Computed values

We ran EV93 on Au$_{3}$TaSe$_{2}$S$_{2}$ in Cmm2, orthorhombic and found that its hole mass (harmonic mean over directions) is 0.520 m_e.
When Li$_{3}$Ba$_{2}$TaN$_{4}$ in C2/c, monoclinic is calculated with r²SCAN, the hole mass (harmonic mean over directions) is 1.782 m_e.